DFT results

## ordered Cd0.25Mg0.75S0.5Se0.5 (No. 35), biaxially strained by +1.5% in the (001) plane
DFT (PBE) results
E(ε) − E(0): 1.542 meV per atom
mean in-plane stress σ_∥ (positive = tensile): 0.646 GPa

## ordered Si0.5Ge0.5 (No. 166), biaxially strained by -1% in the (11-20) plane
Tersoff (force field) results
E(ε) − E(0): 2.584 meV per atom
mean in-plane stress σ_∥ (positive = tensile): -1.976 GPa